Calculated properties

Mn3NiSn8 in P422, no. 89 by DFT (r2SCAN) (remark: not the ground state; doubtful: the cell and its end members may not have kept one structure) => energy of mixing from NiSn2 and MnSn2 in the I4/mcm structure 5.879 meV/atom